Simulation summary

| formula | system | functional | result |
|---|---|---|---|
| bismuth(III) sulfide | isolated sheet, 2L, θ = 180°, S atop S | PBE+D3(BJ) | length of lattice vector a 3.993 angstrom; average distance from each atom to its closest neighbor 2.775 angstrom; vertical distance between the top and bottom atoms 16.78 angstrom; interlayer separation d (center to center) 10.13 angstrom |
| tin disulfide | isolated sheet | PBE+D3(BJ) | length of lattice vector a 3.662 angstrom; average distance from each atom to its closest neighbor 2.584 angstrom; vertical distance between the top and bottom atoms 2.970 angstrom |